PBEsol on r2SCAN+rVV10 geometries predicts that an orthorhombic (Pca2_1) Hf₀.₅Zr₀.₅O₂(001) ferroelectric capacitor with Mo(110) electrodes at zero bias (8 cation planes thick, ordered alloy, bcc Mo strained to fit the film, single domain, polarization counted from cubic fluorite, with Sn in place of all the outermost cations at its top interface, at the bottom electrode) (remark: the same calculation in r2SCAN+rVV10 missed its lab check; an interface reacted; includes any change in the interface's bonding) has a change in the electron barrier on polarization switching (pointing away from the electrode minus toward it) of 0.10 eV.